First-principles data

## Cs2Rb2BeAs2 in R-3m
GGA-PBEsol results
bulk modulus: 15 GPa

## Ti2 Zn1 Zr1 in P4mm
MACE-MPA-0 (machine-learned potential) results
bulk modulus: 100 GPa

## As2 Hf1 La1 in R-3m
GGA-PBEsol results
bulk modulus: 100 GPa

## Al4 Pt1 Sn1 in P4/mmm
HSE results
bulk modulus: 93 GPa

## SrIn2Ag3 in P6/mmm
GGA-PBEsol results
bulk modulus: 64 GPa

## Pb9 Si1 Sn2 in P3m1
PET-MAD-S 1.6 (machine-learned potential) results
bulk modulus: 35 GPa

## Hf1 Mo1 N3 Nb1 in P312
PET-OMat-S (machine-learned potential) results
bulk modulus: 284 GPa

## Hg3 S2 Se1 in P-4m2
PET-OMat-S (machine-learned potential) results
bulk modulus: 46 GPa

## Ga2 P3 Sc1 Zr6 in C2/m
MACE-MPA-0 (machine-learned potential) results
bulk modulus: 104 GPa

## Al2 Cu2 O3 S1 in Pm
GGA-PBEsol results
bulk modulus: 138 GPa

## CdGdPtGe2 in I-4m2
GGA-PBEsol results
bulk modulus: 107 GPa

## Sc2Al3AgSe8 in Imm2
PET-MAD-S 1.6 (machine-learned potential) results
bulk modulus: 66 GPa

## Bi1 Ca1 In4 Sb1 in Cm
PET-MAD-S 1.6 (machine-learned potential) results
remark: doubtful: it relaxed to a cell whose proportions differ from the given one's by over 8%
bulk modulus: 34 GPa

## In1 Nb1 Pt1 in F-43m
GGA-PBEsol results
bulk modulus: 167 GPa

## Nb2 Ni1 in I4/mcm
HSE results
bulk modulus: 209 GPa

## Al5P2As2Sb in Imm2
GGA-PBEsol results
bulk modulus: 73 GPa